Simulation summary

compound & case & functional & remark & binding energy of the Ir 4f7/2 photoemission line (zero at the Fermi level, calibrated using one measured line) [eV] & Ir 4f7/2 binding energy shift relative to the substrate peak [eV] \\
\hline
Ir(111)-(2×2) with 0.25 ML of O in fcc sites & surface Ir atom (bonded to 9 Ir, and to Cl of the adsorbate; 1.2 Å below the adsorbate-free surface's top heavy atom) beside intact adsorbed SiMe3Cl, areal coverage of 0.98 per square nanometer & RPBE ΔSCF on r2SCAN+rVV10 geometries & its lab check passed, but had no case like this; at best metastable, as a reacted form is lower & 60.34 & -0.47 \\